- monoclinic hafnium dioxide, substitutional carbon on the oxygen site (C(O)), charge -1, spin 1/2, on the O site with 4 Hf at a mean 2.20 Å, about C1 symmetry, nucleus: Hf with 6 O at 2.08 to 2.24 Å and 1 C at 2.20 Å, 2.2 Å from the atom with the most spin: r²SCAN on HSE06 geometries (remark: this charge is never the stable one; the isotropic part lacks core polarization) isotropic ¹⁷⁷Hf hyperfine coupling a -24.6 MHz, axial ¹⁷⁷Hf hyperfine coupling b (A∥ = a + 2b) -0.94 MHz